Mg_3 cluster on the clean TiN(100) surface, lowest form found, unreacted with the surface | PBEsol (remark: the same calculation in r2SCAN+rVV10 missed its lab check) | Eb/n relative to isolated adatoms (positive = attractive): 0.45 eV | dissociation energy for loss of one atom as an isolated adatom: 0.78 eV | formation energy per atom relative to the bulk metal: 0.55 eV | Eb/n relative to isolated gas-phase atoms (positive = bound): 1.16 eV